First-principles data

compound & symmetry & case & theory & remark & result \\
\hline
RhCu2Zn5 & C2/m & - & BEEF-vdW & - & near-Fermi-level density of states (DOS, window half-width ≈ 0.4 eV) 0.282 states/eV per atom \\
MgPt5Pd2 & C2/m & Ni substituting for Pd, 1 in 8 & DFT-r2SCAN & - & near-Fermi-level density of states (DOS, window half-width ≈ 0.4 eV) 0.965 states/eV per atom \\
β-MoGe2 & I4/mmm & Cd substituting for Mo, 1 in 9 & DFT-HSE06 & - & near-Fermi-level density of states (DOS, window half-width ≈ 0.4 eV) 0.207 states/eV per atom \\
Sn3Se4 (tin selenide) & - & point defect Bi_Sn (site 1 of 2) in a sheet, 1/12 substitution & DFT-PBEsol & - & near-Fermi-level density of states (DOS, window half-width ≈ 0.4 eV) 0.432 states/eV per atom \\
Ti-Ta-Cr compound TiTaCr4 & #216 & neutral point defect V_Ti, 24-atom supercell & DFT (LDA) & - & near-Fermi-level density of states (DOS, window half-width ≈ 0.4 eV) 0.850 states/eV per atom \\
Ta-Co compound TaCo7 & #225 & - & BEEF-vdW & - & near-Fermi-level density of states (DOS, window half-width ≈ 0.4 eV) 1.094 states/eV per atom; electron spin polarization in an energy window around E_F -60.78 %; maximum local spin moment 1.919 Bohr magnetons \\
Nb4B2SnGe & #187 & neutral point defect Sn_Ge, 32-atom supercell & DFT-r2SCAN & - & near-Fermi-level density of states (DOS, window half-width ≈ 0.4 eV) 0.453 states/eV per atom \\
La4Zn3Si5 (lanthanum zinc silicide) & #187 & - & DFT-r2SCAN & - & near-Fermi-level density of states (DOS, window half-width ≈ 0.4 eV) 0.435 states/eV per atom \\
Ta2Ru3Co3 & P-4m2 & - & DFT (LDA) & - & near-Fermi-level density of states (DOS, window half-width ≈ 0.4 eV) 1.131 states/eV per atom \\
Nb-Mo-Ru compound Nb6MoRu & #139 & point defect Ir_Ru, 1/4 substitution & HSE12s & - & near-Fermi-level density of states (DOS, window half-width ≈ 0.4 eV) 0.573 states/eV per atom \\
YAu2Ga2 & I4/mmm & neutral Y-on-Ga antisite, 25-atom cell & DFT-HSE06 & - & near-Fermi-level density of states (DOS, window half-width ≈ 0.4 eV) 0.356 states/eV per atom \\
Li2MgRuO4 (lithium magnesium ruthenium oxide) & #10 & neutral point defect Li_i, 32-atom supercell & DFT-PBEsol & doubtful: the moment doesn't fit the electron count, so bands are partly filled on this k-mesh & near-Fermi-level density of states (DOS, window half-width ≈ 0.4 eV) 0.330 states/eV per atom; electron spin polarization in an energy window around E_F -44.50 %; net magnetic moment of the simulation cell (spin only) 4.889 Bohr magnetons; maximum local spin moment 1.126 Bohr magnetons \\